Computed values

Q: What does MACE-MPA-0 (machine-learned potential) give for Lu_{Y} in YMnCrSi2 [No. 119] (1/5 substitution)?
A: The ΔE_sub is 0.2 eV.

Q: What does PBEsol give for Sb_{Si} (site 2 of 2) in HfSiC2 [No. 186] (1/12 substitution)?
A: The computed largest energy gap near the Fermi level is 0.588 eV and the computed occupied-unoccupied gap is 0.000 eV.